- La3RuSi [Pm-3m]: HSE06 enthalpy of formation -0.2 eV per atom
- HgSnSeTe [R3m]: PET-OMat-S (machine-learned potential) (remark: doubtful: it includes the strain energy of another functional's geometry) enthalpy of formation -0.2 eV per atom
- ScRuZn5 [P4/mmm, #123]: rMS-RPBEl enthalpy of formation -0.1 eV per atom
- UPd2Sn3 [P6/mmm, #191]: PET-OMat-S (machine-learned potential) (remark: not the ground state) enthalpy of formation -0.1 eV per atom
- In3GeBi [P21/m, #11]: r2SCAN enthalpy of formation 0.1 eV per atom
- Sr2GeO4 (strontium orthogermanate) [Ama2, #40]: SCAN (remark: doubtful: it includes the strain energy of another functional's geometry) enthalpy of formation -2.7 eV per atom
- KIrS2 [P-3m1, #164]: SevenNet-0 (machine-learned potential) enthalpy of formation -0.6 eV per atom
- KAsTe3 [Immm, #71]: LDA enthalpy of formation -0.2 eV per atom
- V2CoIrSi2 [P-4m2, #115]: r2SCAN enthalpy of formation -0.6 eV per atom
- ordered Sn0.4375Ge0.4375Si0.125 [P3m1, #156]: LDA (remark: doubtful: it includes the strain energy of another functional's geometry) enthalpy of formation 0.1 eV per atom
- NiGe2SeTe2 [I4/mmm, #139]: r2SCAN+rVV10 (remark: not the ground state; doubtful: it includes the strain energy of another functional's geometry) enthalpy of formation 0.1 eV per atom
- ZrGa6 [Fm-3m, #225]: PBEsol enthalpy of formation -0.3 eV per atom